First-principles data

* W(110) with a terrace F coverage of 0.9 nm⁻², etch step *WF5 + *F → WF6(g) (the W is an adatom, and takes F from the terrace), 1.13 nm² slab cell: RPBE//r²SCAN+rVV10 (remark: not checked against measurements) desorption energy of the gaseous product 0.27 eV
* amorphous gallium zinc oxide with an atomic Ga:Zn ratio of 1:1, O atom (bonded to 1 Ga and 2 Zn at 1.86 to 2.04 Å), pristine, quenched model 6: LAK on r²SCAN geometries (remark: such values missed their lab check; a learned potential made the glass; the sign means little, as η is near 1) quadrupole coupling C_Q of ¹⁷O -3.42 MHz
* *AlHF2 → *AlHF + *F on the Al/Ru-terminated RuAl(110) facet: optB88-vdW//rev-vdW-DF2 (remark: this method puts whole depositions too far uphill) reaction energy (each species adsorbed separately) 0.53 eV
* GeSe2 (amorphous), reaction Ge-Se + H2S → Ge-SH + H-Se of one molecule with one Ge-Se bond, one bond selected for low ETS, r = 2.4 Å, CN(attacked Ge) = 4 Se, CN(leaving Se) = 2 Ge, θ(Ge–Se–Ge) = 81°: transition-state theory on r²SCAN+rVV10 (remark: not checked against measurements; a learned potential made the glass; no tunnelling or back reaction) log10 of the prefactor in s⁻¹ (including the zero-point term, 25 °C) 12.9, log10 of the rate constant in s⁻¹ (once the molecule is beside the bond, 400 °C) 4.4, log10 of the rate per bond in s⁻¹ (in equilibrium with the gas at 1 bar, 400 °C) 0.4, log10 of the prefactor in s⁻¹ (including the zero-point term, 400 °C) 12.3, log10 of the rate constant in s⁻¹ (once the molecule is beside the bond, 900 °C) 7.6, log10 of the rate per bond in s⁻¹ (in equilibrium with the gas at 1 bar, 900 °C) 2.6
* one carbon atom introduced into the amorphous Ru72B28 structure, in one cell, at the highest saddle of the easiest endless path, with nearby atoms Ru 1.92, Ru 1.96, Ru 2.01, Ru 2.03, Ru 2.05 Å away, without zero-point energy: RPBE on rescaled r²SCAN geometries (remark: not checked against measurements; a site's energy may be too low, if the glass itself settled; a most stable site has a host atom moved to another place, and a lower one may have been missed; for H in metallic glasses such barriers are mostly above the measured ones; a learned potential made the glass) activation energy of diffusion 1.73 eV
* α-quartz SiO2 (space group P3221), C on Si's site next to a vacancy of O, net spin 0 μB at charge +2 and 1 μB at charge +1, in a metastable form at charge +2: HSE06 (remark: one charge is never the lowest (negative U)) transition level above valence band (+2/+1) 3.11 eV, transition level below conduction band (+2/+1) 4.72 eV
* monoclinic ZrO2 (space group P2_1/c), Ga_Zr-V_O associate, charge +2, spin 1/2, on the O site with 3 Zr at a mean 2.09 Å, about C1 symmetry, nucleus: Zr with 7 O at 2.04 to 2.28 Å, 4.7 Å from the atom with the most spin: DD-PBE0 on HSE06 geometries quadrupole coupling eQVzz/h of ⁹¹Zr -29.9 MHz, net spin on the atom (in its Voronoi cell) 0.002 electrons
* ZnO:Al with compensating cation vacancies, layered hexagonal with the layers fixed flat, cation-site fractions 8.33% Al and 4.17% vacant, fully relaxed, single Zn42Al4O48 SQS: LDA lattice constant a 3.360 Å, lattice constant c 4.374 Å